Calculated properties

According to HSE06 ΔSCF on r2SCAN+rVV10 geometries, a surface Al atom (bonded to 3 O, and to C of the adsorbate; 0.8 Å below the adsorbate-free surface's top heavy atom) beside intact adsorbed CF2 on amorphous Al2O3 with 7.2 OH per nm² (coverage 0.90 per nm²) (remark: its lab check passed, but had no case like this; one small patch, and a learned potential made the glass; the surface is metastable, as it has a lower form; at best metastable, as a reacted form is lower; a bond of the surface opens) has a core-level Al 2p3/2 binding-energy shift (relative to the substrate's own line) of -0.36 eV.
At the PBEsol ΔSCF on r2SCAN+rVV10 geometries level, an Al atom (bonded to 3 C, and to 2 Ru and Al of the surface) of intact adsorbed AlEt3 on clean RuAl(110) (at a coverage of 1.00/nm²) (remark: not checked against measurements) shows a core-level Al 2p3/2 binding-energy shift (relative to Al bonded to 3 C in gaseous AlEt3, after adding the adsorbate-free surface's work function) of -1.82 eV.